Calculations on EuIBr (Pnma) with r2SCAN+rVV10 yield an elastic modulus c44 of 22.5 GPa, an elastic modulus c55 of 15.7 GPa and an elastic modulus c66 of 23.7 GPa.
With r2SCAN meta-GGA, we obtain for La2Rh4ZnSb3 (P-4m2) a N(EF) including spin-orbit coupling of 0.52 per eV per atom.
Calculations on MgP2 (Pna2_1) with r2SCAN meta-GGA yield a mh* (∥ b) of 0.77 mₑ, a mh* (∥ c) of 1.2 mₑ and an a-axis hole mass mh,a of 1.4 mₑ.
With r2SCAN meta-GGA, we obtain for CaGa2O4 (Pbcm) an elastic modulus c44 of 90.4 GPa, an elastic modulus c55 of 52.2 GPa and an elastic modulus c66 of 44.6 GPa.
With r2SCAN meta-GGA, we obtain for Sr5Au2Ge2 (Cmce) a Drude plasma frequency of 1.61 eV, an rms band velocity at the Fermi level of 2.26 ×10⁵ m/s, a ρ·λ of 46.3 ×10⁻¹⁶ Ω m², a minimum plasma frequency of 1.53 eV, a max. plasma freq. of 1.72 eV and a resistivity × MFP along the best axis of 42.2 ×10⁻¹⁶ Ω m².
Calculations on C7H11N3O4 (P2_1) with r2SCAN+rVV10 shifted to the HSE06 gap yield a direct absorption onset at α = 1 μm⁻¹ of 5.54 eV, a computed blueshift of the absorption onset from the bandgap of 0.03 eV, a direct absorption onset at α = 10 μm⁻¹ of 6.75 eV, an α at 589 nm (direct transitions only) of 0.00 per μm and an ideal solar conversion efficiency of a 0.5 micron thick PV cell without phonon-assisted absorption of 0.0 %.
Calculations on Y2ZnAl2 (C2/m) with r2SCAN meta-GGA (remark: metallic, and in good metals electrons carry most of the heat) yield a ratio of bulk modulus to shear modulus of 1.39, a longitudinal wave speed cL of 5.66 km/s, a S-wave velocity VS of 3.43 km/s, a mean acoustic wave velocity of 3.79 km/s, a characteristic Debye temperature Θ of 401 K and a κ_min of 0.88 W m⁻¹ K⁻¹.
With r2SCAN meta-GGA, we obtain for Cs2CdThO4 (P2/m) an effective mass of electrons along the crystallographic b axis of 0.34 mₑ, an effective electron mass at 12° to the a* axis of 0.38 mₑ and an electron m* at 12° relative to the c axis of 0.42 mₑ.
Calculations on Cs2RbK3H6 (C2/m) with r2SCAN+rVV10 yield a K–H nearest-neighbor distance of 2.81 Å, a Rb–H nearest-neighbor distance of 2.98 Å and a Cs–H nearest-neighbor distance of 3.06 Å.
With r2SCAN meta-GGA, we obtain for Na2Li5Sn4 (R-3m) a color coordinate L* of 67, a CIE 1976 a* coordinate of 2, a b* of -7 and a C*ab of 7.
Calculations on C28H12F4N4O2S2 (P-1) with r2SCAN+rVV10 yield a number of 2p electrons per carbon atom in filled states of 2.5, a carbon 2p band centre (filled states only, valence band top at zero) of -5.58 eV, a number of 1s electrons per hydrogen atom in filled states of 0.7, a hydrogen 1s band centre (filled states only, valence band top at zero) of -5.76 eV, a number of 2p electrons per oxygen atom in filled states of 4.1 and an oxygen 2p band centre (filled states only, valence band top at zero) of -4.60 eV.
With r2SCAN meta-GGA, we obtain for Ca2Sn (P63/mmc) an onset of interband transitions of 0.58 eV, a solar energy absorption of an opaque layer of 52 %, a visible transmittance T_vis at a film thickness of 10 nm of 16 %, a spectral extent of optical hyperbolicity of 0.00 eV and an interband ε2 averaged over 800–2500 nm of 4.6.
Calculations on Cs2HgWCl6 (R-3m) with r2SCAN+U+rVV10 yield a W–Cl nearest-neighbor distance of 2.40 Å, a Hg–Cl nearest-neighbor distance of 3.43 Å and a Cs–Cl nearest-neighbor distance of 3.59 Å.
With r2SCAN+rVV10 shifted to the HSE06 gap, we obtain for C34H28CoN4O10 (P-1) a long-wavelength limit of the optical refractive index n∞ of 1.82, an ε∞ of 3.31, an index of refraction n for 589 nm light of 1.91, a Δn(λ → ∞) of 0.447, an optical birefringence at 589 nm of 0.562 and a direct absorption onset at α = 1 μm⁻¹ of 2.30 eV.
With r2SCAN meta-GGA, we obtain for Sc3Ni8Sn (P3m1) a DOS at EF of 0.66 per eV per atom.
With r2SCAN meta-GGA, we obtain for U2Co3BeSi4 (P-4m2) an atomic volume of 14.4 Å³/atom.
With r2SCAN meta-GGA, we obtain for VFeBeGa (F-43m) a net magnetic moment μ of 0.00 μ_B/atom.
With r2SCAN meta-GGA, we obtain for LiAgInF5 (C2/c) a conduction-band density-of-states effective mass of 0.58 mₑ, a conduction band effective density of states Nc at 300 K of 1.1e+19 per cm³, an energy difference between the first and second conduction bands of 2.63 eV, a mh* of 24 mₑ, an effective hole mass for density of states calculations of 22 mₑ and a Nv at 300 K of 2.5e+21 per cm³.
With r2SCAN meta-GGA, we obtain for BaAg2In2 (C2/c) a Drude plasma frequency of 3.72 eV, an rms band velocity at the Fermi level of 5.15 ×10⁵ m/s, a ρ·λ of 19.8 ×10⁻¹⁶ Ω m², a minimum plasma frequency of 3.50 eV, a max. plasma freq. of 3.87 eV and a resistivity × MFP along the best axis of 18.5 ×10⁻¹⁶ Ω m².
Calculations on TiNbNi14 (P4/mmm) with r2SCAN meta-GGA yield a formation energy from the elements of -0.15 eV atom⁻¹.
With HSE06 hybrid DFT, we obtain for Ge2Sb2Se5 (P-3m1) a computed electronic band gap of 0.46 eV.
Calculations on MnPdCuAu (I-4m2) with r2SCAN meta-GGA yield a number of 3d electrons per manganese atom in filled states of 5.5, a barycentre of the filled part of the Mn 3d band referenced to the Fermi energy of -3.63 eV, a number of 4d electrons per palladium atom in filled states of 9.5, a barycentre of the filled part of the Pd 4d band referenced to the Fermi energy of -3.37 eV, a number of 3d electrons per copper atom in filled states of 9.8 and a barycentre of the filled part of the Cu 3d band referenced to the Fermi energy of -2.83 eV.
Calculations on LaY2Mg3 (P4/mmm) with r2SCAN meta-GGA yield an average Bader charge of La of 0.64 e, an average Bader charge of Y of 0.98 e and an average Bader charge of Mg of -0.87 e.
Calculations on Ba2ZnScSe5 (Cmc2_1) with r2SCAN+rVV10 yield a resistivity–mean free path product along the worst axis of 99.2 ×10⁻¹⁶ Ω m².